- CdIn2SnO6 (R3): HSE06 hybrid DFT calculated maximum bandgap in the neighbourhood of the Fermi energy 2.580 eV, calculated energy gap between occupied and unoccupied states 2.580 eV
- SrSnO₃ (Imma), Rb atom occupying a Sr lattice site (Rb_{Sr}), substituted fraction x = 1/6: SG4 calculated maximum bandgap in the neighbourhood of the Fermi energy 1.746 eV, calculated energy gap between occupied and unoccupied states 0.000 eV [experimental value: undoped SrSnO3 (orthorhombic, Pnma): optical gap 3.88 eV (powder, UV-Vis reflectance)]
- Sc2Se3 (C2/c), Pb substituting for Sc (site 1 of 2), 1 in 12: r2SCAN meta-GGA calculated maximum bandgap in the neighbourhood of the Fermi energy 1.122 eV, calculated energy gap between occupied and unoccupied states 0.000 eV [experimental value: undoped Sc2Se3 (Fddd): band gap 2.13 eV]
- CsNa₂Bi (P-3m1), neutral Bi vacancy defect (Vac_{Bi}), 32 atoms per supercell: r2SCAN meta-GGA calculated maximum bandgap in the neighbourhood of the Fermi energy 0.295 eV, calculated energy gap between occupied and unoccupied states 0.000 eV